DFT results

Formula; System; Method; Remark; Result
otherwise clean Ge(001)-2x1 strained in plane by −1.5%; "reaction BH2* → BH* + H* (decomposition of an adsorbed fragment; the group's H moves to a surface Ge atom that is three or more bonds from its site, and its B atom bonds to a surface Ge atom that is two bonds from its site) at the two atoms of one dimer (Ge-BH2 and Ge-H), 2.48 nm² surface cell"; r2SCAN+rVV10; "not checked against measurements; a state with two lone dangling bonds may have a lower, spin-polarized form; the surface rearranged as it relaxed"; reaction energy 0.46 eV
amorphous TiO2 with 4.1 OH per 100 Å² of surface; reaction O-H* + Mo(MeCp)(CO)2(NO) → O-Mo(CO)2(NO)* + MeCpH (Mo(MeCp)(CO)2(NO) = dicarbonyl(methylcyclopentadienyl)(nitrosyl)molybdenum), 1.46 nm² supercell; HSE06-D3(BJ)//r2SCAN+rVV10; "not checked against measurements; one patch of a glass that a learned potential made"; "reaction energy (from the separated reactants to the adsorbed products) -0.59 eV; reaction energy (from the separated reactants to the separated products) 0.55 eV; desorption energy of the gaseous product 1.14 eV"
amorphous Si3N4 with 4.3 NH2 and 4.3 NH per 100 Å² of surface; "reaction [C2H3O2]* + Ru(tmm)(CO)3 → [C2H3O2]Ru(tmm)(CO)2* + CO (Ru(tmm)(CO)3 = tricarbonyl(trimethylenemethane)ruthenium) at a full inhibitor layer of acetic acid (bound by AcOH + NH2* → C2H3O2* + NH3; 4.3 per nm²), less one molecule per cell,, 1.16 nm² supercell"; rev-vdW-DF2//r2SCAN+rVV10; "not checked against measurements; its edge-sharing tetrahedra may be unusually reactive; one patch of a glass that a learned potential made; the slab has a lower form"; "reaction energy (from the separated reactants to the adsorbed products) 0.73 eV; reaction energy (from the separated reactants to the separated products) 1.00 eV"
reaction Ru(Me-amd)* + O* → Ru* + CH3NC(CH3)(O)NCH3* on Ru(10-15); Me-amd: N,N'-dimethylacetamidinate; optB88-vdW//rev-vdW-DF2; this method puts whole depositions too far uphill; reaction energy (each species adsorbed separately) 1.27 eV
bare α-quartz SiO2(0001), closed by siloxane bridges; reaction HfCl4 → HfCl3* + Cl* (dissociative adsorption), 1.44 nm² surface cell; rev-vdW-DF2//r2SCAN+rVV10; "not checked against measurements; may be largely strain"; reaction energy (from the separated reactants to the product) 3.02 eV
surface reaction NHN_ads → N2_ads + H_ads on HfN(100), Hf/N termination; -; rev-vdW-DF2; "not checked against measurements; the program warned about an electronic state"; reaction energy (each species adsorbed separately) -0.25 eV
breakdown of Si(CH3)2(OH) already adsorbed on tungsten (110) into Si(CH3)2* and OH*; -; optB88-vdW//rev-vdW-DF2; not checked against measurements; reaction energy (each species adsorbed separately) -0.06 eV
the reaction Co(EtCp)* → Co(cyclo[C(CHCH3)CHCHCHCH])* + H* on Si-terminated CoSi2(111); -; optB88-vdW//rev-vdW-DF2; this method puts whole depositions too far uphill; reaction energy (each species adsorbed separately) 0.17 eV